Calculations on benzaldehyde adsorbed on TiN(111), with a full layer of O in the places of the next N (associative (non-dissociative) adsorption at 1.08 nm⁻²) with rev-vdW-DF2 (remark: an idealized termination; a bond of the surface opens) yield a shortest bond from adsorbate O to surface Ti of 1.92 Å. Calculations on O2 on the chlorinated rutile TiO2(110) surface carrying 2.6 terminal and 2.6 bridging Cl atoms per nm² (associative (non-dissociative) adsorption at 0.87 nm⁻²) with r²SCAN+rVV10 yield a shortest bond from adsorbate O to surface Ti of 2.76 Å and a largest change in O-O bond length on adsorption of -0.001 Å. Calculations on Co(CO)3(NO) on bare C54-phase TiSi2(001) (associative (non-dissociative) adsorption at 0.64 nm⁻²) with r²SCAN+rVV10 (remark: partly dissociated, with a bond stretched by over 18%; the thin slab distorts; the surface is metastable, as it has a lower form; at best metastable, as a reacted form is lower in r2SCAN+rVV10) yield a shortest bond from adsorbate O to surface Ti of 2.07 Å, a shortest bond from adsorbate C to surface Ti of 2.28 Å, a shortest bond from adsorbate Co to surface Si of 2.30 Å, a shortest bond from adsorbate N to surface Ti of 2.04 Å, a shortest bond from adsorbate C to surface Si of 1.96 Å and a shortest bond from adsorbate O to surface Si of 1.85 Å.